First-principles data

Within LDA, perovskite-type BaTiO3 in which strontium replaces 2 of the barium atoms and zirconium replaces 2 of the titanium atoms in 8 formula units (one quasi-random cell, stress-free, space group Cm, pseudocubic axes a ≤ b ≤ c, single domain at 0 K and fixed strain) (remark: the same calculation in r2SCAN+rVV10 missed its lab check; the cell is polar, so this may be a frozen ferroelectric's response; its symmetry isn't settled) is found to have an orientationally averaged static dielectric constant of 60.5, a static relative permittivity along the a axis of 73.2, a b-axis static k value of 73.2 and a zero-frequency relative permittivity for E ∥ c of 35.2. Within r2SCAN+rVV10, monoclinic ZrO2 of space group P21/c doped with Y at a 6.25% cation-site fraction and Cl at a 3.12% anion-site fraction (stress-free, one quasi-random Zr30Y2O62Cl2 cell) is found to have an ε_r^S (static, mean) of 20.2, a smallest eigenvalue of the static ε_r tensor at zero strain change of 17.0, an intermediate principal low-frequency dielectric constant at constant strain, ionic plus electronic of 21.3 and a highest principal static relative permittivity at constant strain of 22.4. Within GGA-PBEsol, rock-salt MgO with 1 B for Mg and 1 Li for Mg in 16 formula units (lowest arrangement found, stress-free, space group Cm, pseudocubic axes a ≤ b ≤ c, single domain at 0 K and fixed strain) (remark: the same calculation in r2SCAN+rVV10 missed its lab check; r2SCAN+rVV10 misses the rise in permittivity seen in real (Be,Mg)O films) is found to have an orientationally averaged static dielectric constant of 10.3, a static relative permittivity along the a axis of 10.1, a b-axis static k value of 10.1 and a zero-frequency relative permittivity for E ∥ c of 10.8. Ba-doped polar orthorhombic HfO2 (Pca2₁) with Ba on 6.25% of cation sites and charge-compensating vacancies on 3.12% of O sites ((111) film at +2% biaxial strain, one quasi-random Hf30Ba2O62 cell) was studied in GGA-PBEsol (remark: not checked against measurements; the polar phase is strongly distorted), where its ε_r^S (static, mean) equals 32.4, its clamped out-of-plane dielectric constant of the film (static) equals 29.6, its average high-frequency dielectric constant ε_∞ equals 5.05, its ε_a at fixed strain (static, long axis) equals 23.3, its static dielectric constant along b at fixed strain equals 29.0 and its static dielectric constant along the polar c axis at fixed strain equals 45.0. Within LDA, perovskite SrZrO3:Zn,Ta (1 Zn_Zr + 2 Ta_Zr per 8 f.u.) (lowest arrangement found, stress-free, space group P-1, pseudocubic axes a ≤ b ≤ c, single domain at 0 K and fixed strain) (remark: the same calculation in r2SCAN+rVV10 missed its lab check) is found to have an orientationally averaged static dielectric constant of 37.4, a static relative permittivity along the a axis of 34.3, a b-axis static k value of 40.3 and a zero-frequency relative permittivity for E ∥ c of 37.6. perovskite BaZrO3 with 1 Ga for Zr and 1 Nb for Zr in 8 formula units (lowest arrangement found, stress-free, space group C2/m, pseudocubic axes a ≤ b ≤ c, single domain at 0 K and fixed strain) was studied in GGA-PBEsol (remark: the same calculation in r2SCAN+rVV10 missed its lab check), where its orientationally averaged static dielectric constant equals 79.3, its static relative permittivity along the a axis equals 60.9, its b-axis static k value equals 60.9 and its zero-frequency relative permittivity for E ∥ c equals 116. polar orthorhombic (Pca21) ZrO2 with Ga on 12.5% of the cation sites and compensating vacancies on 3.12% of the O sites ((111) film at 0% biaxial strain, one quasi-random Zr28Ga4O62 cell) was studied in r2SCAN+rVV10 (remark: not checked against measurements; the polar phase is strongly distorted), where its ε_r^S (static, mean) equals 32.0, its clamped out-of-plane dielectric constant of the film (static) equals 38.7, its average high-frequency dielectric constant ε_∞ equals 4.87, its ε_a at fixed strain (static, long axis) equals 20.5, its static dielectric constant along b at fixed strain equals 30.5 and its static dielectric constant along the polar c axis at fixed strain equals 45.1. polar orthorhombic (Pca21) ZrO2 with Al on 12.5% of the cation sites and compensating vacancies on 3.12% of the O sites, with the dopants clustered on neighbouring sites (stress-free, Zr28Al4O62 cell) was studied in HSE06, where its ε_r^S (static, mean) equals 26.9, its ε_a at fixed strain (static, long axis) equals 19.9, its static dielectric constant along b at fixed strain equals 25.8 and its static dielectric constant along the polar c axis at fixed strain equals 35.1. Within GGA-PBEsol, perovskite SrHfO3 with 1 Bi for Sr and 1 Na for Sr in 8 formula units (lowest arrangement found, stress-free, space group P1, pseudocubic axes a ≤ b ≤ c, single domain at 0 K and fixed strain) (remark: the same calculation in r2SCAN+rVV10 missed its lab check; a very soft mode makes the permittivity uncertain along one axis; functionals give different space groups; the cell is polar, so this may be a frozen ferroelectric's response) is found to have an orientationally averaged static dielectric constant of 57.1, a static relative permittivity along the a axis of 52.4, a b-axis static k value of 40.4 and a zero-frequency relative permittivity for E ∥ c of 78.6. Within r²SCAN, polar o-HfO2 co-doped on the cation sublattice with La (12.5%) and Mo (6.25%) (stress-free, one quasi-random Hf26La4Mo2O64 cell) is found to have an ε_r^S (static, mean) of 26.7, an ε_a at fixed strain (static, long axis) of 20.9, a static dielectric constant along b at fixed strain of 31.1 and a static dielectric constant along the polar c axis at fixed strain of 28.0. the 16-formula-unit anatase TiO2 supercell with 1 C substituted for Ti (stress-free, space group P1, the ideal anatase cell's axes a ≤ b, single domain at 0 K and fixed strain) was studied in r2SCAN+rVV10 with PBEsol's Born charges and ε∞ (remark: this method missed its lab check; the cell is polar, so this may be a frozen ferroelectric's response), where its orientationally averaged static dielectric constant equals 40.5, its static relative permittivity along the a axis equals 46.4, its b-axis static k value equals 50.7 and its zero-frequency relative permittivity for E ∥ c equals 24.5. Within GGA-PBEsol, tetragonal (P42/nmc) Hf0.5Zr0.5O2 with Sr on 3.12% of the cation sites and Ta on 6.25% of the cation sites (stress-free, one quasi-random Zr15Hf14Ta2SrO64 cell) (remark: the same calculation in r2SCAN+rVV10 missed its lab check; the tetragonal cell is distorted, and is tetragonal only on average) is found to have an ε_r^S (static, mean) of 33.8, a smallest eigenvalue of the static ε_r tensor at zero strain change of 25.4, an intermediate principal low-frequency dielectric constant at constant strain, ionic plus electronic of 35.5 and a highest principal static relative permittivity at constant strain of 40.6. Li-doped polar orthorhombic Hf0.5Zr0.5O2 (Pca2₁) with Li on 6.25% of cation sites and charge-compensating vacancies on 4.69% of O sites (stress-free, one quasi-random Hf15Zr15Li2O61 cell) was studied in r²SCAN (remark: the polar phase is strongly distorted; linear only in small fields), where its ε_r^S (static, mean) equals 27.8, its ε_a at fixed strain (static, long axis) equals 20.7, its static dielectric constant along b at fixed strain equals 25.9 and its static dielectric constant along the polar c axis at fixed strain equals 36.9. Within LDA, rock-salt CaO with 1 Mg for Ca in 16 formula units (stress-free, space group Im-3m, pseudocubic axes a ≤ b ≤ c, single domain at 0 K and fixed strain) (remark: the same calculation in r2SCAN+rVV10 missed its lab check) is found to have an orientationally averaged static dielectric constant of 16.2, a static relative permittivity along the a axis of 16.2, a b-axis static k value of 16.2 and a zero-frequency relative permittivity for E ∥ c of 16.2. Zn/Ta co-substituted rutile TiO2 (1 Zn and 2 Ta per 16 f.u., each replacing one Ti) (lowest arrangement found, stress-free, space group Cm, the ideal rutile cell's axes a ≤ b, single domain at 0 K and fixed strain) was studied in LDA (remark: the same calculation in r2SCAN+rVV10 missed its lab check; the rutile cell can't hold a distortion that may lower it; a very soft mode makes the permittivity uncertain along one axis; functionals disagree on how polar it is; the cell is polar, so this may be a frozen ferroelectric's response; undoped rutile TiO2 comes out much too soft), where its orientationally averaged static dielectric constant equals 273, its static relative permittivity along the a axis equals 151, its b-axis static k value equals 151 and its zero-frequency relative permittivity for E ∥ c equals 520. monoclinic (P21/c) HfO2 with Ba on 6.25% of the cation sites and Nb on 12.5% of the cation sites (stress-free, one quasi-random Hf26Nb4Ba2O64 cell) was studied in GGA-PBEsol, where its ε_r^S (static, mean) equals 21.9, its smallest eigenvalue of the static ε_r tensor at zero strain change equals 17.1, its intermediate principal low-frequency dielectric constant at constant strain, ionic plus electronic equals 24.0 and its highest principal static relative permittivity at constant strain equals 24.5. Within LDA, (Ba, Mo) co-doped monoclinic ZrO2 (P21/c) with 3.12% Ba and 3.12% Mo on the cation sites (stress-free, one quasi-random Zr30BaMoO64 cell) is found to have an ε_r^S (static, mean) of 21.1, a smallest eigenvalue of the static ε_r tensor at zero strain change of 17.2, an intermediate principal low-frequency dielectric constant at constant strain, ionic plus electronic of 22.0 and a highest principal static relative permittivity at constant strain of 24.0. Tb-doped polar orthorhombic Hf0.5Zr0.5O2 (Pca2₁) with Tb on 6.25% of cation sites and charge-compensating vacancies on 1.56% of O sites (stress-free, one quasi-random Hf15Zr15Tb2O63 cell) was studied in GGA-PBEsol, where its ε_r^S (static, mean) equals 24.3, its ε_a at fixed strain (static, long axis) equals 21.1, its static dielectric constant along b at fixed strain equals 26.1 and its static dielectric constant along the polar c axis at fixed strain equals 25.7. the tetragonal polymorph of Hf0.5Zr0.5O2 (P42/nmc) with 12.5% of its cation sites taken by Y and 6.25% by Mo (stress-free, one quasi-random Hf13Zr13Y4Mo2O64 cell) was studied in LDA (remark: the same calculation in r2SCAN+rVV10 missed its lab check; the tetragonal cell is distorted, and is tetragonal only on average), where its ε_r^S (static, mean) equals 35.4, its smallest eigenvalue of the static ε_r tensor at zero strain change equals 25.0, its intermediate principal low-frequency dielectric constant at constant strain, ionic plus electronic equals 36.9 and its highest principal static relative permittivity at constant strain equals 44.3. Within HSE06, m-HfO2 in P21/c co-substituted on the anion sublattice by N (1.56%) and H (1.56%) (stress-free, Hf32O62NH cell) is found to have an ε_r^S (static, mean) of 16.9, a smallest eigenvalue of the static ε_r tensor at zero strain change of 14.5, an intermediate principal low-frequency dielectric constant at constant strain, ionic plus electronic of 17.5 and a highest principal static relative permittivity at constant strain of 18.8. Within GGA-PBEsol, vacancy-compensated Ag-doped Hf0.5Zr0.5O2 (monoclinic, P21/c) with 6.25% Ag on cation sites and 4.69% vacancies on O sites (stress-free, one quasi-random Hf15Zr15Ag2O61 cell) is found to have an ε_r^S (static, mean) of 18.8, a smallest eigenvalue of the static ε_r tensor at zero strain change of 16.0, an intermediate principal low-frequency dielectric constant at constant strain, ionic plus electronic of 19.6 and a highest principal static relative permittivity at constant strain of 20.7. Within LDA, the anatase polymorph of TiO2 with 1 Nd and 1 Ta incorporated substitutionally at Ti sites for every 16 formula units (lowest arrangement found, stress-free, space group Pm, the ideal anatase cell's axes a ≤ b, single domain at 0 K and fixed strain) (remark: the same calculation in r2SCAN+rVV10 missed its lab check; a very soft mode makes the permittivity uncertain along one axis; functionals disagree over twofold along one direction; functionals disagree on whether it's polar; the cell is polar, so this may be a frozen ferroelectric's response) is found to have an orientationally averaged static dielectric constant of 129, a static relative permittivity along the a axis of 37.8, a b-axis static k value of 325 and a zero-frequency relative permittivity for E ∥ c of 23.8. Within LDA, vacancy-compensated La-doped HfO2 (monoclinic, P21/c) with 6.25% La on cation sites and 1.56% vacancies on O sites (clamped to the polar phase's (001) plane at 0% biaxial strain, in its own lowest orientation, one quasi-random Hf30La2O63 cell) (remark: not checked against measurements) is found to have an ε_r^S (static, mean) of 18.1, a clamped out-of-plane static dielectric constant with the long axis normal to the film and the 2-fold axis in-plane of 15.3, an average high-frequency dielectric constant ε_∞ of 5.00, a smallest eigenvalue of the static ε_r tensor at zero strain change of 15.1, an intermediate principal low-frequency dielectric constant at constant strain, ionic plus electronic of 19.2 and a highest principal static relative permittivity at constant strain of 20.0. Within r2SCAN+rVV10 with PBEsol's Born charges and ε∞, perovskite BaZrO3:Mg,Ta (1 Mg_Zr + 2 Ta_Zr per 8 f.u.) (lowest arrangement found, stress-free, space group P4/mmm, pseudocubic axes a ≤ b ≤ c, single domain at 0 K and fixed strain) (remark: this method missed its lab check; its symmetry isn't settled) is found to have an orientationally averaged static dielectric constant of 48.7, a static relative permittivity along the a axis of 48.3, a b-axis static k value of 48.9 and a zero-frequency relative permittivity for E ∥ c of 48.9. the polar Pca2₁ phase of HfO2 doped with C on 1.56% of anion sites and compensated by vacancies on 1.56% of O sites (stress-free, Hf32CO62 cell) was studied in GGA-PBEsol, where its ε_r^S (static, mean) equals 23.7, its ε_a at fixed strain (static, long axis) equals 20.0, its static dielectric constant along b at fixed strain equals 26.2 and its static dielectric constant along the polar c axis at fixed strain equals 24.8. Na-doped polar orthorhombic Hf0.5Zr0.5O2 (Pca2₁) with Na on 6.25% of cation sites and charge-compensating vacancies on 4.69% of O sites (stress-free, one quasi-random Hf15Zr15Na2O61 cell) was studied in GGA-PBEsol (remark: linear only in small fields), where its ε_r^S (static, mean) equals 27.0, its ε_a at fixed strain (static, long axis) equals 22.0, its static dielectric constant along b at fixed strain equals 25.4 and its static dielectric constant along the polar c axis at fixed strain equals 33.5. Ba-doped rock-salt CaO (4 Ba replacing Ca in 16 formula units) (one quasi-random cell, stress-free, space group P1, pseudocubic axes a ≤ b ≤ c, single domain at 0 K and fixed strain) was studied in GGA-PBEsol (remark: the same calculation in r2SCAN+rVV10 missed its lab check), where its orientationally averaged static dielectric constant equals 25.8, its static relative permittivity along the a axis equals 27.3, its b-axis static k value equals 25.9 and its zero-frequency relative permittivity for E ∥ c equals 24.1. Within r2SCAN+rVV10, Al–Ti co-doped polar o-phase Hf0.5Zr0.5O2 (Pca2_1) with Al on 6.25% and Ti on 3.12% of cation sites, compensated by vacancies on 1.56% of O sites (stress-free, one quasi-random Zr15Hf14Al2TiO63 cell) is found to have an ε_r^S (static, mean) of 26.2, an ε_a at fixed strain (static, long axis) of 20.3, a static dielectric constant along b at fixed strain of 26.9 and a static dielectric constant along the polar c axis at fixed strain of 31.4. Within LDA, cation–anion co-doped tetragonal Hf0.5Zr0.5O2 (P42/nmc) with Gd on 12.5% of cation sites and F on 6.25% of anion sites (stress-free, one quasi-random Hf14Zr14Gd4O60F4 cell) (remark: the same calculation in r2SCAN+rVV10 missed its lab check) is found to have an ε_r^S (static, mean) of 35.8, a smallest eigenvalue of the static ε_r tensor at zero strain change of 24.1, an intermediate principal low-frequency dielectric constant at constant strain, ionic plus electronic of 39.6 and a highest principal static relative permittivity at constant strain of 43.7. Within GGA-PBEsol, monoclinic HfO2 of space group P21/c doped with Gd at a 12.5% cation-site fraction and F at a 6.25% anion-site fraction (stress-free, one quasi-random Hf28Gd4O60F4 cell) is found to have an ε_r^S (static, mean) of 17.7, a smallest eigenvalue of the static ε_r tensor at zero strain change of 15.0, an intermediate principal low-frequency dielectric constant at constant strain, ionic plus electronic of 18.4 and a highest principal static relative permittivity at constant strain of 19.5. Eu-doped polar orthorhombic ZrO2 (Pca2₁) with Eu on 12.5% of cation sites and charge-compensating vacancies on 3.12% of O sites (stress-free, one quasi-random Zr28Eu4O62 cell) was studied in GGA-PBEsol (remark: a more distorted form of the stress-free polar phase is lower), where its ε_r^S (static, mean) equals 28.2, its ε_a at fixed strain (static, long axis) equals 22.1, its static dielectric constant along b at fixed strain equals 28.2 and its static dielectric constant along the polar c axis at fixed strain equals 34.2. perovskite-type BaTiO3 in which lanthanum replaces 2 of the barium atoms and gallium replaces 2 of the titanium atoms in 8 formula units (one quasi-random cell, stress-free, space group Cm, pseudocubic axes a ≤ b ≤ c, single domain at 0 K and fixed strain) was studied in LDA (remark: the same calculation in r2SCAN+rVV10 missed its lab check; the cell is polar, so this may be a frozen ferroelectric's response), where its orientationally averaged static dielectric constant equals 194, its static relative permittivity along the a axis equals 388, its b-axis static k value equals 97.1 and its zero-frequency relative permittivity for E ∥ c equals 97.1.